clean monoclinic HfO2(-111) surface, Hf atom (bonded to 3 N and 5 C, and to 2 O of the surface) of intact adsorbed HfCp(NMe2)3, θ = 0.76 nm⁻²
functional: r2SCAN on r2SCAN+rVV10 geometries
ground-state partial charge on Hf from Bader analysis: 2.41 e
Bader atomic charge q(Hf) in the core-hole final state, hole charge counted: 2.37 e
adsorbate Bader electron gain in the core-hole state (overstates charge transfer): 0.28